- CsLaCdS3 (Cmcm): GW (G0W0 from r2SCAN) calculated energy band gap 4.09 eV
- GaSb doped to 10^20.37 cm⁻³ with zinc, grown at 700 °C in 10^−1 bar of hydrogen with the anion chemical potential a fraction 0.8 of the way from the anion-poor to the anion-rich limit, and subsequently annealed at 400 °C: r2SCAN common logarithm of the number of holes per cubic centimeter 20.37, acceptor level measured from the valence-band edge 0.0106 eV, log10 of the solid solubility limit in atoms/cm³ 20.81, dopant supersaturation -0.375 eV
- InRhV2O8 (Pmma): r²SCAN calculated density 4.86 g/cm³, formation energy with respect to competing phases 18 meV per atom, cohesive energy (E_coh) 5.38 eV/atom
- Ac1 Mo2 O8 Rb1 (I-4m2): r²SCAN V/N 18.4 Å^3/atom
- iron disilicide (Fm-3m), (331)-oriented surface: PBE (remark: perhaps lowered by a distortion) surface energy σ 1.41 J/m²
- H3C–Si–Si–CH3 dimers at −0.5% strain: PBE strain plus steric repulsion energy 0.25 eV per dimer, ionisation potential 3.69 eV
- Ca5 F1 Sb3 (Pnma): r²SCAN calculated energy band gap 1.37 eV
- Al1 Li1 Si1 (F-43m), (311)-oriented surface: r2SCAN+rVV10 surface energy σ 1.27 J/m²
- dihafnium selenide (P6_3/mmc): r2SCAN+rVV10 calculated density 11.68 g/cm³, formation energy with respect to competing phases -40 meV per atom, cohesive energy (E_coh) 6.31 eV/atom, density of states at the Fermi energy 0.35 per eV per atom
- La5 Ni2 Rh3 (Immm): r2SCAN+rVV10 V/N 23.5 Å^3/atom
- F3 Ga1 Mg1 (Pm-3m): r²SCAN calculated energy band gap 4.13 eV
- AlN: AlN with 1 Ge, 1 O and 1 H added, and 1 Al and 2 N removed, structure ec6509: PBEsol E − E_start -2.92 eV